Computed values

Compound  Case  Theory  Remark  Result
bare non-crystalline InGaZnO4  surface O atom (bonded to 3 Zn, and to Al of the adsorbate; 1.6 Å below the adsorbate-free surface's top heavy atom) beside intact adsorbed AlEt3, coverage 0.86 per nm²  r2SCAN+rVV10  one small patch, and a learned potential made the glass; at best metastable, as a reacted form is lower  shortest bond length O-Zn 1.96 Å; longest bond length O-Zn 2.11 Å; bond length O-Al (to the adsorbate) 1.82 Å
fluorinated wurtzite ZnO(10-10), with 11.9 F per nm²  surface O atom (bonded to 4 Zn; 1.7 Å below the adsorbate-free surface's top heavy atom) beside reacted HCOOH (split into CHO2 (on Zn) and H (on O)), coverage 0.75 per nm²  r2SCAN+rVV10  the surface is metastable, as it has a lower form; other products may be lower  shortest bond length O-Zn 1.87 Å; longest bond length O-Zn 2.15 Å